Formula & System & Functional & Remark & Result \\
\hline
Si(100)-(2×1), with one H on each dimer atom & etch step (*Si)2(*SiH)SiF + H2O(g) → (*Si)(*SiH)SiF(OH) + *SiH (H2O breaking the Si-Si back bond), 1.18 nm² cell & ωB97M-V//r2SCAN+rVV10 & r2SCAN+rVV10 missed its lab check on barriers & activation barrier (from the adsorbed state) 1.55 eV; transition-state energy (relative to the separated reactants) 1.18 eV; reverse barrier 1.66 eV; overall barrier (largest rise from any state to a later one) 1.55 eV \\
amorphous SiO2 with 4.1 OH per nm², carrying the product of O-H* + Mo(NtBu)2(NMe2)2 → O-Mo(NtBu)2(NMe2)* + HNMe2 & reaction Mo(NtBu)2(NMe2)* + H2 → MoH(NtBu)2* + HNMe2, 1.45 nm² cell & rev-vdW-DF2//r2SCAN+rVV10 & not checked against measurements; one patch of a glass that a learned potential made; the slab has a lower form & activation barrier (from the adsorbed state) 1.27 eV; transition-state energy (relative to the separated reactants) 1.20 eV; reaction energy (from the separated reactants to the adsorbed products) -0.05 eV; reaction energy (from the separated reactants to the separated products) 0.88 eV; desorption energy of the gaseous product 0.93 eV \\